First-principles data

We ran HSE06 hybrid DFT on Co2As2O7 [Cm] and found that its largest sphere-integrated Co moment magnitude is 2.63 μ_B.
We ran r2SCAN meta-GGA on Li$_{4}$Al$_{3}$Ge$_{3}$O$_{12}$Br [P-43n, no. 218] and found that its average QTAIM atomic volume of Li is 3.5 Å^3, its average QTAIM atomic volume of Al is 3.5 Å^3, its average QTAIM atomic volume of Ge is 7.9 Å^3, its average QTAIM atomic volume of O is 18.6 Å^3 and its average QTAIM atomic volume of Br is 51.8 Å^3.
We ran r2SCAN+rVV10 on Rb$_{2}$Pd$_{2}$NpTe$_{4}$ [C2/m, no. 12] and found that its DOS at E$_{F}$ with SOC is 0.43 per eV per atom.
We ran r2SCAN+U on BiNiSc2O6 [R3] and found that its density-of-states mass of conduction electrons is 2.1 m_e, its CB effective density of states at room temperature is 7.6e+19 cm⁻³, its CB1–CB2 separation within the CBM spin channel is 2.78 eV, its effective mass of holes is 14 m_e, its effective hole mass for density of states calculations is 22 m_e and its effective density of states in the valence band at room temperature is 2.6e+21 cm⁻³.
When Pa$_{4}$NpO$_{10}$ [R-3m, no. 166] is calculated with r2SCAN meta-GGA, the J$_{s}$ is 0.40 T and the spin polarization at the Fermi level is 92 %.
We ran r2SCAN+U on Ba2La3Cr3Ti2O15 [Cmmm] and found that its average QTAIM atomic volume of Ba is 20.1 Å^3, its average QTAIM atomic volume of La is 17.7 Å^3, its average QTAIM atomic volume of Cr is 7.2 Å^3, its average QTAIM atomic volume of Ti is 6.7 Å^3 and its average QTAIM atomic volume of O is 11.6 Å^3.
We ran r2SCAN meta-GGA on Mg11Co2 [I-43m] and found that its atomic volume is 19.7 Å³ per atom.
We ran r2SCAN+rVV10 on TlBa2BiS5 [Cmc21] and found that its energy separation between the two highest valence bands is 0.30 eV.